compound	space group	case	functional	remark	result
Mo	Im-3m, #229	interstitial-substitutional C-S pair (S on the Mo site), 108-atom host supercell	DFT (r2SCAN)	not checked against measurements; the interaction reaches far, so further shells and periodic images may matter	Eb of the most stable configuration found (Eb > 0 for attraction) 0.941 eV
Ru	P63/mmc, #194	Ta_Ru-O_i pair, 96-site cell, d_pair = 3.13 Å, 2 host neighbors in common, CN(O–Ru) = 4	PBEsol on rescaled r²SCAN geometries	not checked against measurements; may not be converged with the k-mesh	binding energy Eb (positive values indicate an attractive interaction) 0.004 eV
NiAl	Pm-3m, #221	Si_Al–O_Ni pair with O off-center, isostructural with CsCl, 108 atomic sites per supercell	PBEsol on rescaled r²SCAN geometries	not checked against measurements; may include binding to the vacancy beside O	Eb of the most stable configuration found (Eb > 0 for attraction) 0.053 eV
one Zn atom on suspended single-layer 1H-WSe2 with a vacancy cluster of one W plus its six nearest-neighbour Se atoms	-	-	RPBE on r²SCAN+rVV10 geometries	the same calculation in r2SCAN+rVV10 missed its lab check; the empty opening is metastable	adsorption energy at the most stable site, relative to the isolated atom (positive = bound) 2.63 eV; ΔE_min (ref. adatom on pristine sheet) -2.75 eV
one Cs atom on free-standing monolayer 1T-HfSe2 with one Se vacancy in the upper face	-	-	RPBE on r²SCAN+rVV10 geometries	the same calculation in r2SCAN+rVV10 missed its lab check	adsorption energy at the most stable site, relative to the isolated atom (positive = bound) 2.08 eV; ΔE_min (ref. adatom on pristine sheet) 0.24 eV
one Ca atom on free-standing monolayer 1H-MoTe2 with one Mo vacancy	-	-	RPBE on r²SCAN+rVV10 geometries	the same calculation in r2SCAN+rVV10 missed its lab check	adsorption energy at the most stable site, relative to the isolated atom (positive = bound) 4.04 eV; energy at the penetration transition state, referenced to the free atom -1.60 eV; ΔE_min (ref. adatom on pristine sheet) -3.58 eV; energy at the top of the pass-through path measured from the adatom state on the pristine monolayer -1.14 eV
lone rhenium adatom on suspended monolayer 1H-WSe2 with one oxygen dopant replacing an Se atom of the upper face	-	-	rev-vdW-DF2 on r²SCAN+rVV10 geometries	the same calculation in r2SCAN+rVV10 missed its lab check; a lower state that displaces an atom of the sheet isn't counted	adsorption energy at the most stable site, relative to the isolated atom (positive = bound) 2.91 eV; ΔE_min (ref. adatom on pristine sheet) -1.96 eV
lone V atom on a free-standing 1H-MoS2 sheet, one layer thick, with Nb substituting for one Mo	-	-	r²SCAN+rVV10	this method missed its lab check	adsorption energy at the most stable site, relative to the isolated atom (positive = bound) 3.79 eV; energy at the penetration transition state, referenced to the free atom 0.00 eV; energy at the most stable site relative to bulk V 1.12 eV; transition-state energy of through-layer migration, bulk vanadium as reference 4.91 eV; ΔE_min (ref. adatom on pristine sheet) -1.35 eV; energy at the top of the pass-through path measured from the adatom state on the pristine monolayer 2.44 eV
CuAl2	I4/mcm, #140	Mn_Cu-H_i pair, θ-type cell of 96 sites, r = 3.39 Å, 1 common host neighbour, 2 Al around H	DFT (r2SCAN)	not checked against measurements; the functionals find different magnetic states	binding energy Eb (positive values indicate an attractive interaction) 0.029 eV
Nb	Im-3m, #229	Ti_Nb-O_i pair, 108-site cell, d_pair = 3.69 Å, 2 host neighbors in common, CN(O–Nb) = 6	DFT (r2SCAN)	not checked against measurements	binding energy Eb (positive values indicate an attractive interaction) 0.002 eV
NiSi	Pnma	As-N pair (As on Si's site and N off-centre on a vacant Ni site), MnP type structure, 96-site supercell, 4.15 Å apart, on lattice sites 3.48 Å apart, sharing no host neighbours, N beside 3 Si and 1 Ni	RPBE on rescaled r²SCAN geometries	not checked against measurements; may include binding to the vacancy beside N; the interaction reaches far, so further shells and periodic images may matter	binding energy Eb (positive values indicate an attractive interaction) -0.069 eV